Computed values

The Al–S complex (Al_Hf–S_O) in baddeleyite-type HfO2 (charge -1, on the O site with 4 Hf at 2.14 to 2.25 Å, atom: S with 1 Al at 2.24 Å, 3 Hf at 2.48 to 2.54 Å and 5 O at 2.72 to 2.85 Å, part of the defect) was studied in r²SCAN ΔSCF (remark: such values missed their lab check, which had only other elements), where its S 2p BE shift referenced to the sulfur-on-oxygen defect with charge 0 equals 0.12 eV, its S 2p BE shift due to initial-state effects, relative to the S-on-O defect at q = 0 equals 0.02 eV and its final-state screening term in ΔEB(S 2p) relative to S_O(q = 0) equals 0.10 eV.
2H-MoS2 (P63/mmc) with N on 2.08% of the S sites (7.7×10²⁰ cm⁻³) (bulk layered crystal, periodic array of neutral dopants, at the undoped r2SCAN+rVV10 lattice, no spin-orbit coupling) was studied in TASK on r²SCAN+rVV10 geometries (remark: not checked against measurements), where its change in energy on doping of the lowest level arising from the conduction band edge splitting equals 0.045 eV, its unfolded spectral weight of the lowest component of the split conduction band minimum equals 79 %, its shift of the second-lowest split CBM level upon doping equals 0.181 eV and its fraction of conduction-band-edge spectral weight in the second lowest of the split levels equals 10 %.
Within r²SCAN+rVV10, a C atom (bonded to H and 2 C, and to Ga of the surface) of intact adsorbed acetylacetone (enol) on bare GaN(10-10) (coverage 1.01 per nm²) (remark: at best metastable, as a reacted form is lower) is found to have a C–H bond length of 1.09 Å, a shortest C–C bond of 1.42 Å, an upper end of the C–C bond-length range of 1.58 Å, a carbon–gallium bond distance to the surface of 2.08 Å and a vertical position with respect to the top non-H surface atom prior to adsorption of 1.9 Å.
Within DFT (r2SCAN), an O atom (bonded to 1 In and 2 Ga; 3.90 Å from the defect) at an O vacancy (charge +2; the missing O was bonded to 1 In, 1 Ga and 2 Zn; nearest metals Zn at 2.2 Å, Ga at 2.3 Å, Zn at 2.4 Å, In at 2.6 Å and Zn at 3.4 Å) in In-Ga-Zn oxide (amorphous, 2:1:3 metal atomic ratio) (remark: such values missed their lab check; a learned potential made the glass) is found to have a nuclear quadrupole coupling constant C_Q of ¹⁷O of 4.04 MHz and an EFG asymmetry parameter η of 0.14.